Task: estimate the hybrid DFT (HSE06) result for AgCu4(1 1 0) in I4/mmm, No. 139 (slab thickness = 7.5 Å).
Answer: work function 4.26 eV